Simulation summary

Ca4C3H4 in C2/m, No. 12 / DD-r2SCANH / difference between the lowest direct and fundamental band gaps (E_dir − E_g) in DD-r2SCANH: 0.15 eV
PbFCl-type barium fluoroiodide / DD-r2SCANH with spin-orbit coupling / difference between the lowest direct and fundamental band gaps (E_dir − E_g) in DD-r2SCANH: 0.00 eV
Ba1 Br3 Cu1 in Cc, No. 9 / DD-r2SCANH with spin-orbit coupling / difference between the lowest direct and fundamental band gaps (E_dir − E_g) in DD-r2SCANH: 0.00 eV
Ge1 In1 Li1 S4 in Imma, No. 74 / DD-r2SCANH with spin-orbit coupling / difference between the lowest direct and fundamental band gaps (E_dir − E_g) in DD-r2SCANH: 0.04 eV
TlY2GaS4 in R-3m / DD-r2SCANH with spin-orbit coupling / difference between the lowest direct and fundamental band gaps (E_dir − E_g) in DD-r2SCANH: 1.00 eV
RbNaTiO3 in C2/c / DD-r2SCANH with spin-orbit coupling / difference between the lowest direct and fundamental band gaps (E_dir − E_g) in DD-r2SCANH: 0.08 eV
Na2 Se3 Sn1 in Cc, No. 9 / DD-r2SCANH with spin-orbit coupling / difference between the lowest direct and fundamental band gaps (E_dir − E_g) in DD-r2SCANH: 0.00 eV
B1 K1 N2 Na2 in I4/mmm, No. 139 / DD-r2SCANH / difference between the lowest direct and fundamental band gaps (E_dir − E_g) in DD-r2SCANH: 0.42 eV
BaTe3 (barium tritelluride) in P-421m, No. 113 / DD-r2SCANH with spin-orbit coupling / difference between the lowest direct and fundamental band gaps (E_dir − E_g) in DD-r2SCANH: 0.01 eV
K5SbS4Cl2 in Amm2 / DD-r2SCANH with spin-orbit coupling / difference between the lowest direct and fundamental band gaps (E_dir − E_g) in DD-r2SCANH: 0.09 eV
Li2Th(CN2)3 in P63/mcm / DD-r2SCANH with spin-orbit coupling / difference between the lowest direct and fundamental band gaps (E_dir − E_g) in DD-r2SCANH: 0.13 eV
LiAl7Si2N10 in P21 / DD-r2SCANH / difference between the lowest direct and fundamental band gaps (E_dir − E_g) in DD-r2SCANH: 0.04 eV